DFT results

hexagonal WO₃ (P6cc, hexagonal), element: H by HSE06 → average binding energy of interstitial H 0.44 eV, volume expansion upon H insertion -0.1 %, calculated band gap after filling with hydrogen 0.00 eV